1. SiO2(101) (α-cristobalite, 4.9 single silanols/nm²), band of the Si-O stretch of OH bonded to Si (mixed with the bend of OH bonded to Si; motion of the slab's own bonds; the higher in wavenumber of 2 such; one mode per cell) at the reacting site before the step O-SiMe3* + SiH2Cl2 → O-SiH2Cl* + SiMe3Cl (earlier: SiMe3(NMe2) binds at O-H and loses NMe2 as HNMe2), cell area 1.6 nm²: r2SCAN+rVV10 (remark: not checked against measurements) IR band intensity per simulation cell (electric field along the surface normal) 2.4 km/mol